crystal  space group  system  functional  remark  result  experimental value
FrRuF6  R-3m  (11-20) surface, 4.1 Å film  GGA-PBEsol  -  VBM depth below vacuum 7.23 eV  -
RbGdTe₄  P4/nbm, #125  S_Te defect, 1 in 16  HISS  -  theoretical maximum gap around the Fermi energy 1.020 eV; theoretical HOMO-LUMO energy gap ΔEHL 1.020 eV; net spin magnetic moment per cell 28 Bohr magnetons; maximum site-projected spin moment 7.095 Bohr magnetons  -
Hf2S  P63/mmc  Pd substituting for Hf, 6.25% Pd  WC  -  N(E) within ~0.4 eV of EF 0.498 states/eV per atom  -
Ni₃Al(001) slab  Pmmn, #59  12.8 Å film  HSEsol  -  theoretical Eg 0.00 eV  bulk Ni3Al (phase not stated): band gap = 0 eV (metallic, no gap)
Hf4PtSe6Te4  P3m1  neutral Hf vacancy (site 4 of 4), 45-atom cell  rVV10  -  N(E) within ~0.4 eV of EF 0.219 states/eV per atom  -
ZrPt₂Se₄Te₂  P3m1, #156  -  r2SCAN+D3(BJ)  -  a-axis lattice constant 3.819 Å; unit-cell parameter c 16.97 Å  -
ordered VPtS₁.₅Se₂.₅  Cm, #8  Te_S defect (site 2 of 3), 1 in 6  r2SCAN+D3(BJ)  -  theoretical HOMO-LUMO energy gap ΔEHL 0.153 eV  -
K₂AlF₆  P3̄m1, #164  -  GGA-PBEsol  -  heat of formation -2.84 eV per atom  -
IrSF  -  sheet  HSE12s  doubtful  EA 3.64 eV  -
Cr2B  I4/mcm  S substituting for B, 1 in 8  r²SCAN  -  N(E) within ~0.4 eV of EF 0.782 states/eV per atom  -
Mg₆ZnGa  I4/mmm, #139  Li_Ga defect, 1 in 5  r²SCAN  doubtful: the k-mesh, or the interpolation on it, may be too coarse  a-axis lattice constant 4.549 Å; unit-cell parameter c 15.78 Å; average of the 12 shortest interatomic distances from the doping site 2.978 Å  -
KMgAsO4  C2  -  HSE  -  volume per atom 17.8 Å³/atom  -